DFT results

zirconium trialuminide (space group #139), substitutional cobalt on the aluminum site (Co_Al), Al on 4d in the ideal crystal, tetragonal D0_23 polymorph
functional: PBEsol
remark: it's magnetic in only some functionals
μ_Co of the defect atom (local, > 0 if aligned with the cell moment): 0.00 μ_B

trimolybdenum silicide (space group #223), substitutional cobalt on the silicon site (Co_Si)
functional: PBEsol
remark: it's magnetic in only some functionals
μ_Co of the defect atom (local, > 0 if aligned with the cell moment): 0.00 μ_B

niobium trialuminide (space group #139), substitutional cobalt on the aluminum site (Co_Al), D0_22-ordered, aluminum site at Wyckoff 2b
functional: RPBE
μ_Co of the defect atom (local, > 0 if aligned with the cell moment): 1.65 μ_B

Al3Ni2 (space group #164), cobalt interstitial defect (Co_i)
functional: RPBE
remark: it's magnetic in only some functionals
μ_Co of the defect atom (local, > 0 if aligned with the cell moment): 0.00 μ_B

Au (space group Fm-3m), Co on Au's site
functional: RPBE
μ_Co of the defect atom (local, > 0 if aligned with the cell moment): 2.02 μ_B

titanium disilicide (space group #70), substitutional cobalt on the silicon site (Co_Si), a < b < c axis setting
functional: RPBE
remark: it's magnetic in only some functionals
μ_Co of the defect atom (local, > 0 if aligned with the cell moment): 1.18 μ_B

PtSi (space group Pnma), Co on Si's site
functional: RPBE
remark: the crystal distorts easily, so it may depend on the cell
μ_Co of the defect atom (local, > 0 if aligned with the cell moment): 1.52 μ_B

vanadium disilicide (space group #180), substitutional cobalt on the silicon site (Co_Si)
functional: RPBE
remark: it's magnetic in only some functionals
μ_Co of the defect atom (local, > 0 if aligned with the cell moment): 0.92 μ_B

titanium monosilicide (space group #62), substitutional cobalt on the titanium site (Co_Ti)
functional: PBEsol
remark: it's magnetic in only some functionals
μ_Co of the defect atom (local, > 0 if aligned with the cell moment): 0.00 μ_B

NiSi (space group Pnma), Co on Si's site
functional: RPBE
μ_Co of the defect atom (local, > 0 if aligned with the cell moment): 1.71 μ_B